Calculated properties

We ran HSE on the neutral point defect Ra_Ca in cubic Ra₂CaPtO₆ (Fm3̄m) (40-atom cell, from the pure elements) (remark: doubtful: it includes the strain energy of another functional's geometry) and found that its formation enthalpy is 3.51 eV. We ran BEEF-vdW on the neutral point defect V_Ga in rhombohedral CuZn₂GaSe₄ (R3m) (32-atom cell, from the pure elements) (remark: doubtful: it includes the strain energy of another functional's geometry) and found that its formation enthalpy is -0.79 eV. When the neutral point defect V_Co (next to 7 Si) in rhombohedral Ru₃Co₅Si₈ (R3) (32-atom cell, from the pure elements) is calculated with r²SCAN, the formation enthalpy is 1.08 eV. When the neutral point defect Nb_Ta (next to 12 Co, 3 Ta and 1 W) in trigonal Ta₂NbWCo₈ (P3m1) (36-atom cell, from the pure elements) is calculated with r²SCAN, the formation enthalpy is 0.09 eV. We ran rev-vdW-DF2 on the neutral point defect Geᵢ in monoclinic GeSi₁₃ (Cm) (28-atom cell, Ge-rich) (remark: doubtful: it includes the strain energy of another functional's geometry) and found that its formation enthalpy is 4.43 eV. We ran PET-OMat-S (machine-learned potential) on the neutral point defect V_Ti in rhombohedral TiRuO₃ (R3̄) (40-atom cell, from the pure elements) and found that its formation enthalpy is 4.48 eV. We ran r2SCAN+rVV10+SOC on the neutral point defect Y_Bi in tetragonal Y₂Ge₂Bi (P4/mbm) (30-atom cell, from the pure elements) and found that its formation enthalpy is -1.53 eV. We ran HSE on the neutral point defect Al_Si in tetragonal ScAl₂Si (I4̄m2) (36-atom cell, from the pure elements) (remark: doubtful: it includes the strain energy of another functional's geometry) and found that its formation enthalpy is 0.10 eV.